We ran rev-vdW-DF2//r²SCAN+rVV10 on the etch step *RuCl3 + *Cl → RuCl4(g) (the Ru is an adatom, and takes Cl from the terrace) on RuAl(110) with 6.0 chlorine atoms per square nanometre on the terrace (lateral cell area of 1.00 nm²) (remark: not checked against measurements; its electronic state is in doubt; r2SCAN+rVV10's magnetism here may be an artefact; the saddle may be that of another motion) and found that its ΔE‡ is 0.18 eV and its reverse activation energy from the adsorbed products is 0.12 eV.
When the reaction OH* → O* + H* (decomposition of an adsorbed fragment; the group's H moves to a surface Si atom that is two bonds from its site, and its O atom bonds to a surface Ge atom that is bonded to its site) at the two atoms of one dimer (Si-OH and Si-H) on otherwise clean Si0.5Ge0.5(001)-2×1, strained to the lattice of Si (−2.0%) (2.36 nm² cell) is calculated with rev-vdW-DF2//r²SCAN+rVV10 (remark: r2SCAN+rVV10 missed its lab check on barriers; one random arrangement of the alloy), the forward reaction barrier, E_a,fwd is 1.39 eV and the reverse activation barrier E_a(rev) is 1.14 eV.
We ran r²SCAN+rVV10 on the reaction In(CH3)2* → InCH3* + CH3* (decomposition of an adsorbed fragment; the group's CH3 moves to a surface Ga atom that is three or more bonds from its site, and its In atom bonds to a surface Ga atom that is bonded to its site) at two bonded surface atoms (Ga-CH3 and Sb-In(CH3)2) on otherwise bare GaSb(110) (1.58 nm² slab cell) (remark: this method missed its lab check on barriers; the surface rearranged as it relaxed) and found that its forward reaction barrier, E_a,fwd is 1.20 eV and its reverse activation barrier E_a(rev) is 0.99 eV.
When the etch step (*Ge)3GeF + H(g) → (*Ge)2GeHF + *Ge• (H• breaking the Ge-Ge back bond) on Ge(111) with a monolayer of F (one on each outermost Ge atom) (periodic slab with a lateral area of 1.25 nm²) is calculated with r²SCAN+rVV10 (remark: this method missed its lab check on barriers; for an etchant aimed at that atom, though a free one may go elsewhere; no saddle was found; semilocal DFT tends to lower or remove radicals' barriers), the activation barrier with respect to the path's initial configuration is 0.00 eV.
When the reaction CH3* + H* → CH4(g) (recombinative desorption) at the two atoms of one dimer (Ge-CH3 and Sn-H) on Ge(001)-(2×1) with no spectator adsorbates around the reaction site (2.56 nm² slab cell) is calculated with HSE06-D3(BJ)//r²SCAN+rVV10 (remark: r2SCAN+rVV10 missed its lab check on barriers; the surface rearranged as it relaxed), the forward reaction barrier, E_a,fwd is 1.84 eV and the reverse activation energy from the adsorbed products is 1.58 eV.
When the etch step (*O)3Si(CH3) + HF(g) + H2O(g) → (*O)2SiF(CH3) + *OH + H2O(g) (HF breaking the Si-O back bond, with H2O as the proton's relay) on α-cristobalite SiO2(101) surface with 4.9 Si-CH3 groups per nm² (periodic slab with a lateral area of 1.63 nm²) is calculated with HSE06-D3(BJ)//r²SCAN+rVV10 (remark: r2SCAN+rVV10 missed its lab check on barriers), the E_act (adsorbed reactants → TS) is 1.39 eV, the transition-state energy minus the sum of the isolated reactant energies is 0.55 eV and the energy barrier for the reverse reaction, starting from an intermediate is 0.12 eV.
We ran r²SCAN+rVV10 on the reaction GaCl3(g) + NH2* → NH(GaCl2)* + HCl(g) (exchange with a surface group; the two bonds swap partners) at a surface Ga atom on otherwise bare GaN(10-10) (H bonded to a neighbouring N, A = 1.32 nm² per cell) (remark: not checked against measurements; the saddle covers only part of the step) and found that its barrier height referenced to the adsorbed state is 1.84 eV and its ΔE‡ measured from the infinitely separated reactants is -1.02 eV.
When the etch step *Pd + *Cl → PdCl(g) (the Pd is an adatom, and takes Cl from the terrace) on Pd(111) bearing 1.0 terrace Cl per nm² (lateral cell area of 1.05 nm²) is calculated with RPBE//r²SCAN+rVV10 (remark: not checked against measurements; its electronic state is in doubt; the saddle may be that of another motion), the ΔE‡ is 0.09 eV and the reverse activation energy from the adsorbed products is 0.06 eV.
We ran rev-vdW-DF2//r²SCAN+rVV10 on the reaction SiH4(g) → SiH3* + H* (dissociative adsorption; SiH3 goes to the Al atom and H to the N atom) at two top atoms that face each other across a trough (bare Al and bare N) on AlN(10-10) clean surface (1.23 nm² slab cell) (remark: r2SCAN+rVV10 missed its lab check on barriers) and found that its barrier height referenced to the adsorbed state is 0.51 eV, its ΔE‡ measured from the infinitely separated reactants is 0.04 eV and its reverse activation barrier E_a(rev) is 1.50 eV.
We ran RPBE//r²SCAN+rVV10 on the ligand transfer Cl* + Hdmae → dmae* + HCl (dmae = 2-dimethylaminoethoxide), which hands dmae to a top Hf atom (originally bonded to 4 O and 3 Cl) on Cl-covered monoclinic HfO2(-111), 9.2 Cl atoms/nm² (lateral cell area of 1.31 nm²) (remark: r2SCAN+rVV10 missed its lab check on barriers; a lower path may exist; includes the strain of a crowded layer) and found that its E(TS) − E(adsorbed state) is 0.82 eV, its relative energy of the transition state, with the separated reactants as zero is 1.37 eV and its highest overall barrier between any state and a later state, with the desorption step counted is 1.37 eV.
We ran rev-vdW-DF2//r²SCAN+rVV10 on the reaction OH* + N2H4 → NHNH2* + H2O (surface group's replacement) on hydroxylated rutile-phase SnO2(110) bearing 4.7 terminal and 4.7 bridging OH groups per nm² (1.29 nm² slab cell) (remark: not checked against measurements; a spin crossing wasn't calculated; charge probably enters the slab's conduction band, so it's sensitive to the k-mesh and method; sensitive to the slab's thickness) and found that its barrier height referenced to the adsorbed state is 0.72 eV, its ΔE‡ measured from the infinitely separated reactants is 0.04 eV and its reverse activation energy from the adsorbed products is 0.34 eV.
When the reaction N-H* + SiH2Cl2 → N-SiH2Cl* + HCl (first ligand exchange) on Si(100)-(2×1):NH2,H with one NH2 and one H per dimer and the NH2 groups aligned along one side of the row (1.18 nm² slab cell) is calculated with r²SCAN+rVV10 (remark: this method missed its lab check on barriers; a barrierless path may exist; a lower path may exist; the saddle covers only part of the step), the barrier height referenced to the adsorbed state is 0.23 eV.
We ran HSE06-D3(BJ)//r²SCAN+rVV10 on the ligand transfer F* + Al(C2H5)3 → C2H5* + AlF(C2H5)2, which hands C2H5 to a top In atom (originally bonded to 3 O and 3 F) on fluorinated In2O3(111) surface of the bixbyite phase at a F coverage of 3.4 nm⁻² (lateral cell area of 1.78 nm²) (remark: r2SCAN+rVV10 missed its lab check on barriers; a higher saddle may lie on the way; a lower path may exist; the barrier may be largely the molecule's release from another site; the reagent may bind far more strongly at the surface's O) and found that its E(TS) − E(adsorbed state) is 1.30 eV and its highest overall barrier between any state and a later state, with the desorption step counted is 2.58 eV.
We ran PBE0-D3(BJ) on r²SCAN+rVV10 geometries on the reaction Si-O + HCl → Si-Cl + H-O of one molecule with one Si-O bond in La2Si2O7 with an amorphous structure (at a 1.69 Å scissile bond chosen as representative, where the attacked silicon has 4 O ligands and the leaving oxygen binds 2 Si and 1 La at 90° and 135° to the bond) (remark: barely checked against measurements; a learned potential made the glass; other bonds change too; probably about 0.2 eV too low, to judge by coupled cluster on molecules; the search is unsure in glasses with a metal; the highest of 3 saddles; includes the molecule's move from another atom, where it may react more easily; leaves out any barrier to the bond's final parting) and found that its E_a (from the molecule's lowest state next to the bond) is 0.12 eV.
We ran r²SCAN+rVV10 on the reaction O-H* + Y(MeCp)3 → O-Y(MeCp)2* + MeCpH (first ligand exchange) on hydroxylated α-Al2O3(0001), with 15.3 bridging OH per nm² (1.37 nm² cell) (remark: this method missed its lab check on barriers) and found that its E_act (adsorbed reactants → TS) is 1.35 eV, its energy of the activated complex with the isolated reactants taken as zero is 0.31 eV, its reverse activation energy relative to the adsorbed products is 0.84 eV and its overall barrier height including desorption, max(E_j − E_i) over all states i and later states j is 1.35 eV.
When the reaction N-H* + ZnMe2 → N-ZnMe* + CH4 (first ligand exchange) on β-Si3N4(0001) slab with 6.0 NH2 and 6.0 NH surface sites per nm² (periodic cell with a 1.50 nm² cross section) is calculated with rev-vdW-DF2//r²SCAN+rVV10 (remark: r2SCAN+rVV10 missed its lab check on barriers), the E_act (adsorbed reactants → TS) is 1.31 eV, the energy of the activated complex with the isolated reactants taken as zero is 0.89 eV, the reverse activation energy relative to the adsorbed products is 1.76 eV and the overall barrier height including desorption, max(E_j − E_i) over all states i and later states j is 1.31 eV.